Computed values

gas-phase dissociative ionization e⁻ + RuCpH(CO) → RuCp(CO) + H⁺ + 2 e⁻ / ωB97M-V//ωB97X-D3(BJ) (remark: not checked against measurements) / thermochemical reaction threshold ΔE(0 K) 16.44 eV
the gas-phase dissociative electron attachment e⁻ + W(O)H2 → WH2⁻ + O / ωB97M-V//ωB97X-D3(BJ) (remark: not checked against measurements) / thermochemical reaction threshold ΔE(0 K) 6.80 eV
gas-phase EI fragmentation TaHF + e⁻ → [TaH]⁺ + F + 2e⁻ / r2SCAN-D4//ωB97X-D3(BJ) (remark: not checked against measurements; a ground state's spin is unsure) / thermochemical reaction threshold ΔE(0 K) 13.73 eV
gas-phase dissociative ionization e⁻ + PH2(NHtBu) → PH(NHtBu)⁺ + H + 2 e⁻ / r2SCAN-D4//ωB97X-D3(BJ) (remark: not checked against measurements) / thermochemical reaction threshold ΔE(0 K) 9.76 eV
the gas-phase ion-pair formation e⁻ + La(SH) → La⁺ + SH⁻ + e⁻ / CCSD(T)//ωB97X-D3(BJ) (remark: not checked against measurements; an atom's spin-orbit lowering may be too small) / thermochemical reaction threshold ΔE(0 K) 7.16 eV
ion-pair production in the gas phase (e + Al(SiH3)Cl → Al(SiH3)⁺ + Cl⁻ + e) / ωB97M-V//ωB97X-D3(BJ) (remark: not checked against measurements) / thermochemical reaction threshold ΔE(0 K) 7.46 eV
gas-phase dissociative ionization e⁻ + GaMe3(AsH3) → GaMe2(AsH3) + CH3⁺ + 2 e⁻ / ωB97M-V//ωB97X-D3(BJ) (remark: not checked against measurements) / thermochemical reaction threshold ΔE(0 K) 13.02 eV
the gas-phase dissociative electron attachment e⁻ + BBr3(NCMe) → BBr2(NCMe) + Br⁻, NCMe: acetonitrile / CCSD(T)//ωB97X-D3(BJ) (remark: not checked against measurements) / thermochemical reaction threshold ΔE(0 K) -0.25 eV